Calculations on YScRuRh [F$\bar{4}$3m] with r2SCAN yield a CIELAB lightness of 71, an a* of 5, a yellowness (b*) of 7 and a chroma in the CIE L*a*b* colour space of 8.

Calculations on Mg2Pd5Sn [Pbam] with r2SCAN yield a CIELAB lightness of 84, an a* of 1, a yellowness (b*) of 5 and a chroma in the CIE L*a*b* colour space of 5.

With r2SCAN, we obtain for ordered Hf$_{1.5}$Zr$_{0.5}$Pd [P4mm] a CIELAB lightness of 81, an a* of 2, a yellowness (b*) of 4 and a chroma in the CIE L*a*b* colour space of 4.

Calculations on Mg5Rh4In [P4/mmm] with r2SCAN yield a CIELAB lightness of 83, an a* of 2, a yellowness (b*) of 3 and a chroma in the CIE L*a*b* colour space of 3.

Calculations on BaAuInSn2 [I4mm] with r2SCAN yield a CIELAB lightness of 79, an a* of 1, a yellowness (b*) of 1 and a chroma in the CIE L*a*b* colour space of 1.

With r2SCAN, we obtain for Mg$_6$PtAu [R$\bar{3}$m] a CIELAB lightness of 85, an a* of -7, a yellowness (b*) of -5 and a chroma in the CIE L*a*b* colour space of 9.

With r2SCAN, we obtain for Pd$_6$Cu$_5$Si [Cmmm] a CIELAB lightness of 82, an a* of 1, a yellowness (b*) of 8 and a chroma in the CIE L*a*b* colour space of 8.

Calculations on Ca$_3$YMg$_4$ [P4/mmm] with r2SCAN yield a CIELAB lightness of 78, an a* of 3, a yellowness (b*) of 2 and a chroma in the CIE L*a*b* colour space of 3.

Calculations on Ba$_2$Pd$_2$Sb [C2/c] with r2SCAN+rVV10 yield a CIELAB lightness of 70, an a* of 3, a yellowness (b*) of 1 and a chroma in the CIE L*a*b* colour space of 3.

Calculations on FeCo3Ir4 [I4/mmm] with r2SCAN yield a CIELAB lightness of 89, an a* of -1, a yellowness (b*) of 1 and a chroma in the CIE L*a*b* colour space of 2.

Calculations on Mg3Pd4Al2 [P-3m1] with r2SCAN yield a CIELAB lightness of 80, an a* of 6, a yellowness (b*) of 28 and a chroma in the CIE L*a*b* colour space of 28.

Calculations on Ba$_2$AgGe [P2$_1$/m] with r2SCAN yield a CIELAB lightness of 70, an a* of -2, a yellowness (b*) of 0.00 and a chroma in the CIE L*a*b* colour space of 2.

Calculations on TiNb$_3$Ga$_2$ [Cmmm] with r2SCAN yield a CIELAB lightness of 79, an a* of 0.00, a yellowness (b*) of 2 and a chroma in the CIE L*a*b* colour space of 3.

With r2SCAN, we obtain for Mg$_2$RhGe$_2$ [C2/m] a CIELAB lightness of 75, an a* of 4, a yellowness (b*) of -1 and a chroma in the CIE L*a*b* colour space of 4.

Calculations on LaRh2Ge2 [P4/nmm] with r2SCAN yield a CIELAB lightness of 73, an a* of 2, a yellowness (b*) of 1 and a chroma in the CIE L*a*b* colour space of 2.

Calculations on MgRhZn2 [P4/mmm] with r2SCAN yield a CIELAB lightness of 72, an a* of 9, a yellowness (b*) of 4 and a chroma in the CIE L*a*b* colour space of 10.